First-principles data

formula & symmetry & case & method & remark & result \\
\hline
sapphire (Al$_{2}$O$_{3}$) & - & point defect Co$_{i}$, charge 0, spin 1/2, about C1 symmetry, nucleus: O with 4 Al at 1.89 to 2.00 Å and 1 Co at 2.24 Å, 2.24 Å from the atom with the most spin & DD-PBE0 on HSE06 geometries & this charge is never the stable one & ¹⁷O Fermi contact term -31.2 MHz; uniaxial hyperfine constant b of the oxygen-17 nucleus (A∥ = a + 2b) -4.35 MHz; ¹⁷O C$_{Q}$ 2.05 MHz; atomic spin population (Voronoi partitioning) 0.021 electrons \\
ferroelectric orthorhombic HfO$_{2}$ & - & nearest-neighbor Ti$_{Hf}$–V$_{O}$ pair, charge +1, spin 1/2, on the O site with 4 Hf at a mean 2.18 Å, about C1 symmetry, nucleus: O with 3 Hf at 2.03 to 2.13 Å, 2.99 Å from the atom with the most spin & DFT-HSE06 & the electron may be partly the host's own & ¹⁷O Fermi contact term -3.10 MHz; uniaxial hyperfine constant b of the oxygen-17 nucleus (A∥ = a + 2b) -0.82 MHz; ¹⁷O C$_{Q}$ 1.74 MHz; asymmetry parameter of the electric-field-gradient (EFG) tensor 0.57; atomic spin population (Voronoi partitioning) 0.006 electrons; p-projected spin magnetization within the atom's PAW sphere 0.002 electrons \\
monoclinic ZrO$_{2}$ & - & nearest-neighbor N$_{O}$–N$_{O}$ pair, charge -1, spin 1/2, on the O site with 4 Zr at a mean 2.21 Å and the O site with 4 Zr at a mean 2.21 Å, about Ci symmetry, nucleus: O with 3 Zr at 2.04 to 2.13 Å, 2.97 Å from the atom with the most spin, mean of 2 alike & DFT-HSE06 & this charge is never the stable one & ¹⁷O Fermi contact term -3.19 MHz; uniaxial hyperfine constant b of the oxygen-17 nucleus (A∥ = a + 2b) -1.26 MHz; ¹⁷O C$_{Q}$ -0.61 MHz; asymmetry parameter of the electric-field-gradient (EFG) tensor 0.55; atomic spin population (Voronoi partitioning) 0.006 electrons; p-projected spin magnetization within the atom's PAW sphere 0.005 electrons \\
rutile SnO$_{2}$ & - & point defect S$_{O}$, charge +1, spin 1/2, about C2v symmetry, nucleus: O with 3 Sn at 2.06 to 2.08 Å, 2.98 Å from the atom with the most spin, mean of 4 alike & DD-PBE0 on HSE06 geometries & this charge is never the stable one & ¹⁷O Fermi contact term -5.88 MHz; uniaxial hyperfine constant b of the oxygen-17 nucleus (A∥ = a + 2b) -5.30 MHz; ¹⁷O C$_{Q}$ 6.32 MHz; atomic spin population (Voronoi partitioning) 0.031 electrons \\
ZrHfO$_{4}$ & Pc, monoclinic & nearest-neighbor F$_{O}$–Si$_{Hf}$ pair, polar orthorhombic phase, Hf and Zr in alternate (001) planes, charge 0, spin 1/2, on the O site with 2 Hf and 1 Zr at a mean 2.11 Å, about C1 symmetry, nucleus: O with 1 Si at 1.70 Å and 2 Zr at 2.11 to 2.26 Å, 1.7 Å from the atom with the most spin & DFT-HSE06 & this charge is never the stable one & ¹⁷O Fermi contact term -41.4 MHz; uniaxial hyperfine constant b of the oxygen-17 nucleus (A∥ = a + 2b) -6.10 MHz; ¹⁷O C$_{Q}$ -3.13 MHz; asymmetry parameter of the electric-field-gradient (EFG) tensor 0.77; atomic spin population (Voronoi partitioning) 0.040 electrons; net s-electron spin within the atom's projector augmented-wave sphere 0.005 electrons \\
alpha-quartz SiO$_{2}$ & - & nearest-neighbor Ga$_{Si}$–Ge$_{Si}$ pair, charge 0, spin 1/2, about C1 symmetry, nucleus: O with 1 Si at 1.62 Å and 1 Ge at 1.71 Å, 2.8 Å from the atom with the most spin & PBEsol on HSE06 geometries & HSE06, which gave the structure, may spread the hole too far & ¹⁷O Fermi contact term 1.17 MHz; uniaxial hyperfine constant b of the oxygen-17 nucleus (A∥ = a + 2b) -8.28 MHz; ¹⁷O C$_{Q}$ -6.53 MHz; atomic spin population (Voronoi partitioning) 0.049 electrons \\
zircon (ZrSiO$_{4}$) & - & nearest-neighbor La$_{Zr}$–La$_{Zr}$ pair, charge -1, spin 1/2, about Cs symmetry, nucleus: O with 1 Si at 1.62 Å and 2 La at 2.39 to 2.41 Å, with the most spin & r2SCAN on HSE06 geometries & in a test radical the isotropic part was over 25% off the all-electron value & ¹⁷O Fermi contact term -35.0 MHz; uniaxial hyperfine constant b of the oxygen-17 nucleus (A∥ = a + 2b) -48.5 MHz \\
HfSiO$_{4}$ & I4$_{1}$/amd, tetragonal & nearest-neighbor Al$_{Si}$–F$_{O}$ pair, charge +1, spin 1/2, about C1 symmetry, nucleus: O with 1 Si at 1.63 Å and 2 Hf at 2.11 to 2.32 Å, 2.79 Å from the atom with the most spin & DD-PBE0 on HSE06 geometries & - & ¹⁷O Fermi contact term -5.24 MHz; uniaxial hyperfine constant b of the oxygen-17 nucleus (A∥ = a + 2b) -5.99 MHz; ¹⁷O C$_{Q}$ 2.98 MHz; atomic spin population (Voronoi partitioning) 0.032 electrons \\
anatase TiO$_{2}$ & I4$_{1}$/amd, tetragonal & point defect Co$_{Ti}$, charge +2, spin 3/2, about C1 symmetry, nucleus: O with 1 Co at 1.78 Å and 2 Ti at 2.20 to 2.38 Å, 1.78 Å from the atom with the most spin & DD-PBE0 on HSE06 geometries & a lower, rearranged state exists & ¹⁷O Fermi contact term -17.2 MHz; uniaxial hyperfine constant b of the oxygen-17 nucleus (A∥ = a + 2b) -36.3 MHz; ¹⁷O C$_{Q}$ -9.36 MHz; atomic spin population (Voronoi partitioning) 0.823 electrons \\
InGaZnO4 & P2/m & Tc on Ga's site, Ga and Zn ordered in rows, charge +1, spin 3/2, about Cs symmetry, nucleus: O with 1 Tc at 1.89 Å and 2 Zn at 2.02 Å, 1.89 Å from the atom with the most spin & DD-PBE0 on HSE06 geometries & - & ¹⁷O Fermi contact term -2.69 MHz; uniaxial hyperfine constant b of the oxygen-17 nucleus (A∥ = a + 2b) 5.84 MHz; ¹⁷O C$_{Q}$ -5.36 MHz; atomic spin population (Voronoi partitioning) 0.137 electrons \\
β-Ga$_{2}$O$_{3}$ & C2/m, monoclinic & nearest-neighbor Fe$_{Ga}$–Hf$_{Ga}$ pair, charge +1, spin 5/2, on the Ga site with 6 O at a mean 2.00 Å and the Ga site with 6 O at a mean 2.00 Å, about C1 symmetry, nucleus: O with 2 Ga at 1.84 to 1.95 Å and 1 Fe at 1.92 Å, 1.92 Å from the atom with the most spin & r2SCAN on HSE06 geometries & in a test radical the isotropic part was over 25% off the all-electron value & ¹⁷O Fermi contact term -16.4 MHz; uniaxial hyperfine constant b of the oxygen-17 nucleus (A∥ = a + 2b) -2.61 MHz \\
B1 MgO & - & nearest-neighbor Ga$_{Mg}$–V$_{Mg}$ pair, charge 0, spin 1/2, about Cs symmetry, nucleus: O with 6 Mg at 2.08 to 2.14 Å, 2.93 Å from the atom with the most spin & PBEsol on HSE06 geometries & HSE06, which gave the structure, may spread the hole too far & ¹⁷O Fermi contact term -1.70 MHz; uniaxial hyperfine constant b of the oxygen-17 nucleus (A∥ = a + 2b) -7.02 MHz; ¹⁷O C$_{Q}$ -0.83 MHz; atomic spin population (Voronoi partitioning) 0.044 electrons \\
bixbyite Y$_{2}$O$_{3}$ & - & point defect Hf$_{Y}$, charge 0, spin 1/2, on the Y site with 6 O at a mean 2.28 Å, about C1 symmetry, nucleus: O with 4 Y at 2.21 to 2.29 Å, 4.47 Å from the atom with the most spin & r2SCAN on HSE06 geometries & in a test radical the isotropic part was over 25% off the all-electron value & ¹⁷O Fermi contact term -16.8 MHz; uniaxial hyperfine constant b of the oxygen-17 nucleus (A∥ = a + 2b) -3.91 MHz \\
wurtzite ZnO & P6$_{3}$mc, hexagonal & nearest-neighbor S$_{O}$–V$_{Zn}$ pair, charge +1, spin 1/2, about C1 symmetry, nucleus: O with 1 S at 1.63 Å and 2 Zn at 2.09 to 2.14 Å, 1.63 Å from the atom with the most spin & PBEsol on HSE06 geometries & - & ¹⁷O Fermi contact term -5.33 MHz; uniaxial hyperfine constant b of the oxygen-17 nucleus (A∥ = a + 2b) -16.0 MHz; ¹⁷O C$_{Q}$ -9.55 MHz; atomic spin population (Voronoi partitioning) 0.092 electrons \\
rutile GeO2 & P42/mnm & Si on Ge's site next to a vacancy of Ge, charge -3, spin 1/2, about C1 symmetry, nucleus: O with 1 Si at 1.80 Å and 2 Ge at 1.90 to 1.96 Å, 2.32 Å from the atom with the most spin & PBEsol on HSE06 geometries & - & ¹⁷O Fermi contact term -19.5 MHz; uniaxial hyperfine constant b of the oxygen-17 nucleus (A∥ = a + 2b) -23.9 MHz; ¹⁷O C$_{Q}$ 5.16 MHz; atomic spin population (Voronoi partitioning) 0.143 electrons \\